Simulation summary

r2SCAN+rVV10 gives the (001) surface of Cu2MgGeSe4 in I-42m a semilocal electron affinity of 4.41 eV and a semilocal ionisation energy of 4.90 eV.